Compound  Space group  Functional  Average volume per atom [Å³/atom]
tetragonal InGe  I4̄m2, #119  r2SCAN meta-GGA  22.6